DFT results

## KTiF2Cl2 [P4/mmm, no. 123]
r2SCAN results
electronic density of states near the Fermi level (within about 0.4 eV): 0.361 states/eV per atom
spin polarisation of the electronic states near the Fermi level: 99.50 %
maximum local spin moment: 0.769 Bohr magnetons

## Y2RuFe3 (10-10) [P63/mmc, no. 194], 4.4 Å slab
r2SCAN results
electronic density of states near the Fermi level (within about 0.2 eV): 0.788 states/eV per atom
spin polarisation of the electronic states near the Fermi level: -31.89 %
maximum local spin moment: 2.967 Bohr magnetons

## Mg3Cd4ZnO8 [Pmm2, no. 25]
MACE-MPA-0 (machine-learned potential) results
Voigt–Reuss–Hill shear modulus: 57.44 GPa
Hill-averaged Young's modulus: 151.0 GPa
Poisson's ratio (Voigt–Reuss–Hill average): 0.314

## Hg4Se3Te [Pmn21], neutral Se-on-Te antisite, 32-atom cell, from the pure elements
AM05 results
remark: doubtful: it includes the strain energy of another functional's geometry
E_form: 0.0 eV